Formula, Symmetry, Functional, Result
Eu4Pa3O12, P1, HSE06, computed gap of one spin 5.13 eV
Y2PtN2, I4/mmm, r2SCAN, mean Bader charge (Y) 1.96 e; mean Bader charge (Pt) -0.50 e; mean Bader charge (N) -1.71 e
LaMnPoO6, C2/c, r2SCAN+U, mean electron mass 1.50 electron masses
Ca2FeNpO6, P-1, r2SCAN+U, site moments (Fe) 3.34 μB; site moments (Np) 1.12 μB
Ba2CoMnAl2F14, C2/c, r2SCAN+U, volume 12.7 Å³ per atom
Pt2ZnSi2, C2/m, r2SCAN, states at the Fermi level per eV per atom of its element (Pt 5d) 0.21; states at the Fermi level per eV per atom of its element (Zn 3d) 0.004; states at the Fermi level per eV per atom of its element (Si 3p) 0.21
KPb2LaSe4, P2/m, r2SCAN+rVV10 shifted to the HSE06 gap, refractive index at 589 nm (at 53° from c) 3.15; refractive index at 589 nm (along b) 3.24; refractive index at 589 nm (at 34° from a) 3.37
Ba4InNbO8, Cmmm, r2SCAN, elastic constant (C11) 184 GPa; elastic constant (C12) 75.0 GPa; elastic constant (C13) 65.2 GPa; elastic constant (C22) 189 GPa; elastic constant (C23) 76.0 GPa; elastic constant (C33) 184 GPa
K3U3VSe8, R-3m, r2SCAN+rVV10, mean Bader charge (K) 0.81 e; mean Bader charge (U) 1.91 e; mean Bader charge (V) 1.29 e; mean Bader charge (Se) -1.18 e
RbAg2TiF8, P-1, r2SCAN, field gradient Vzz (Ti) 1.24 ×10²¹ V/m²; field gradient's asymmetry (Ti) 0.97; quadrupole coupling size (Ti) 7.40 MHz; highest NQR line (Ti) 1.42 MHz
(NH4)2TiF5, Pnma, r2SCAN+U+rVV10, electron mass (along b) 8.5 m_e
La2CoAu, R-3m, r2SCAN, "electrons per atom (filled shells, La 5d) 2.2; band centre from the Fermi level (filled shells, La 5d) -1.92 eV; electrons per atom (filled shells, La 4f) 0.2; band centre from the Fermi level (filled shells, La 4f) -1.29 eV; electrons per atom (filled shells, Co 3d) 8.0; band centre from the Fermi level (filled shells, Co 3d) -1.24 eV"
CuAl2S4, Fd-3m, r2SCAN, "electrons per atom (filled shells, Cu 3d) 9.6; band centre from the Fermi level (filled shells, Cu 3d) -2.09 eV; electrons per atom (filled shells, Al 3p) 1.7; electrons per atom (filled shells, S 3p) 4.7; band centre from the Fermi level (filled shells, S 3p) -2.93 eV"
C16H12MnN8, C2/c, r2SCAN+rVV10, net moment 0.00 μB per atom
CsFeHfS3, P-1, r2SCAN, mean Bader basin volume (Cs) 35.6 Å³; mean Bader basin volume (Fe) 12.4 Å³; mean Bader basin volume (Hf) 12.5 Å³; mean Bader basin volume (S) 28.3 Å³
ordered Ga0.1875Al0.8125, Amm2, r2SCAN, mean Bader charge (Ga) -0.77 e; mean Bader charge (Al) 0.18 e